Calculations on monoclinic Ni3HfSi4 in Pm (-3% biaxial strain in the (010) plane) with DFT (PBEsol) yield a theoretical bandgap energy of 0.00 eV.

Calculations on orthorhombic Al6Nb2Ta3 in Cmmm with PET-OMAD-S (machine-learned potential) yield an average volume per atom of 16.3 A^3/atom.

Calculations on monoclinic CoZr2Ge in P21/m with PET-OMat-S (machine-learned potential) yield an average volume per atom of 17.9 A^3/atom.

With DFT (r2SCAN), we obtain for FeSiO3 in Pmma a largest single-site spin moment (m_max) of 3.654 μ_B.

Calculations on Ti3MoCo2Si3 in Amm2 (-2% biaxial strain in the (001) plane) with MACE-MPA-0 (machine-learned potential) yield an average volume per atom of 13.3 A^3/atom.

Calculations on In6PSb5 in Pmmm with WC (remark: doubtful: it includes the strain energy of another functional's geometry) yield a formation enthalpy of 0.12 eV per atom.

Calculations on Pb2Cd2SnSe5 in R3m (R3m order with 25% unlike pairs) with hybrid DFT (HSE06) (remark: doubtful: it includes the strain energy of another functional's geometry) yield a relative energy taking the R-3m atomic ordering with 0% unlike-species pairs as zero of 0.325 meV/atom.

With DFT (PBEsol), we obtain for hexagonal Au2Pd3Sr in P6/mmm a formation enthalpy of -0.46 eV per atom.

Calculations on Ni5Al6 in Immm with rev-vdW-DF2 yield an electronic density of states near the Fermi level (within about 0.4 eV) of 0.399 states/eV per atom.

With optPBE-vdW, we obtain for orthorhombic Rh2MnYLa in Pmmm (remark: doubtful: it includes the strain energy of another functional's geometry) a formation enthalpy of -0.57 eV per atom.

Calculations on SiGe2 in C2221 with DFT (r2SCAN) yield a cell parameter a of 8.273 Å, a unit-cell parameter b of 8.304 Å, a unit cell dimension c of 6.959 Å, a density of 4.817 g/cc and an average nearest-neighbor distance of 2.428 Å.

With DFT (PBEsol), we obtain for rhombohedral BiSc2S in R-3m an elastic Debye temperature θ_D of 294.8 K.